DFT results

When an O atom (bonded to 2 Ga and 1 Zn; 2.81 Å from the defect) at interstitial H (charge +1; as a hydroxyl; nearest metals In at 2.6 Å, Zn at 2.6 Å, Ga at 2.7 Å, In at 2.8 Å and Zn at 2.8 Å) in low-density amorphous InGaZnO₄ (5.24 g/cm³) is calculated with r²SCAN (remark: not checked against measurements; a learned potential made the glass; without the cell's charged background, about 0.2 eV higher per unit of positive charge; with the core hole its sign may differ), the initial-state oxygen 1s core-electron binding energy minus its mean value in the film without defects is -0.25 eV and the O 1s binding energy shift in the initial-state approximation, relative to the same atom without the defect is -0.27 eV.